DFT results

Formula	Symmetry	Theory	Result
NaH3F4	R-3c	r2SCAN	occupation n_1s per H atom 0.3; VBM-referenced center of mass of the occupied H 1s partial DOS -5.05 eV; occupation n_2p per F atom 5.6; VBM-referenced center of mass of the occupied F 2p partial DOS -1.50 eV
Ni3CaGe2	P6/mmm, no. 191	r2SCAN	occupation n_3d per Ni atom 8.9; barycentre of the filled part of the Ni 3d band referenced to the Fermi energy -2.12 eV; occupation n_4s per Ge atom 1.5; barycentre of the filled part of the Ge 4s band referenced to the Fermi energy -9.53 eV; occupation n_4p per Ge atom 3.2; barycentre of the filled part of the Ge 4p band referenced to the Fermi energy -4.03 eV